First-principles data

We ran RPBE//rev-vdW-DF2 on the decomposition of SiH$_{2}$I$_{2}$* to SiH$_{2}$I* + I* over silicon-terminated tetragonal MoSi$_{2}$(112) with preadsorbed fluorine (14.5 atoms/nm²) (simulation cell of 1.24 nm² in the surface plane) (remark: the surface itself rearranges; an adsorbed state may be short-lived; the layer has a lower arrangement that the search missed; the layer rearranges into a higher form than its reference, and a lower one may exist; may include a further rebuilding of the surface; only an estimate, as no saddle converged; the reactant is unbound in this method, so this means little) and found that its activation energy from the adsorbed reactant is 5.65 eV.

We ran r2SCAN+rVV10//rev-vdW-DF2 on the reaction Al(CH3CH(CH2)CH3)2(Cp)* → Al(CH3CH(CH2)CH3)(Cp)* + CH3CH(CH2)CH3* on Al/Cu-terminated θ-CuAl2(101) (remark: the same calculation in rev-vdW-DF2 missed its lab check) and found that its activation energy from the adsorbed reactant is 0.34 eV and its apparent activation energy relative to the gas-phase reactant is -1.27 eV.

We ran optB88-vdW//rev-vdW-DF2 on CHNH$_{2}$(ads) → CNH$_{2}$(ads) + H(ads) on Al-terminated NiAl(100) (remark: the same calculation in rev-vdW-DF2 missed its lab check) and found that its activation energy from the adsorbed reactant is 1.42 eV.

When the dissociation step *CCHCHCHCO → *CHCHCHC + *CO on the (111) facet of Pt is calculated with optB88-vdW//rev-vdW-DF2 (remark: the same calculation in rev-vdW-DF2 missed its lab check), the activation energy from the adsorbed reactant is 0.42 eV.